compound  symmetry  system  functional  remark  conduction band minimum below the vacuum level [eV]  observed
Li2AgSb  No. 63  (100) face, 4.0 Å film  PBE  -  2.77  -
TlIn2P3  No. 156  (11-20) face, 8.4 Å film  PBE  -  3.99  -
stannic oxide  No. 186  sheet, 5 layers  LDA  doubtful  7.41  SnO2 (rutile, P42/mnm): electron affinity = 4.5 eV (approximate, from conduction band minimum versus vacuum)
SnSi2Ge3  P3m1  (11-20) surface, 6.1 Å film, hydrogen-capped  LDA  -  3.13  -
TiSiC2  No. 186  (10-10) face, 5.5 Å film  PBE  -  2.92  -
MoGe2  Pnma  (010) surface, 3.5 Å film  r2SCAN  -  4.53  -
As2Sb2Br3Cl3I6  -  sheet  r2SCAN  doubtful  3.87  -
Li2NbBiO6  No. 148  (11-20) face, 10.5 Å film  r2SCAN  -  6.39  -
As2Sb2Se3Te3  No. 8  sheet, 1 layer  PBE+D3(BJ)  doubtful  4.07  -
NaBaP  P-62m  (10-10) surface, 13.6 Å film  PBE  -  1.78  -
indium(I) chloride  -  (001) film, about 9 Å thick, with Au for the outermost In  r2SCAN  -  3.56  -
Sb2SeTe2  No. 160  sheet, 2 layers  HSE03  doubtful  4.56  -
CdZn3O4  No. 156  (11-20) face, 6.6 Å film  PBEsol  -  4.86  -
In3PAsSb  No. 156  (11-20) face, 6.6 Å film  PBE+D3  -  4.24  -
Ga2SeS  No. 156  sheet, 2 layers  PBE+D3  doubtful  4.25  -
WMoO6  No. 6  sheet, 2 layers  PBE  doubtful  8.20  -
GeSi3  No. 160  (11-20) face, 5.8 Å film, hydrogen-capped  PBEsol  -  3.37  -
Ti2N2ClBr  No. 25  sheet, 3 layers  PBE+D3(BJ)  doubtful  5.54  -
baddeleyite-type TiO2  P21/c  (001) surface, 7.5 Å film  PBE  -  4.83  TiO2 (phase not stated): electron affinity = 4 eV
PtS2  P-3m1  sheet, 3 layers  HSE06  -  4.76  -
ZnGeN2  R3m  (11-20) surface, 9.7 Å film  PBEsol  -  5.12  -
HgI2-type zinc dichloride  -  sheet, 2 layers  vdW-DF-cx  -  3.54  -
SnSSe  No. 156  sheet, 3 layers  HSE03  doubtful  5.11  -
4H-gallium(II) selenide  -  sheet, 1 layer  LDA  -  4.20  GaSe (phase not stated): electron affinity = 3.35 eV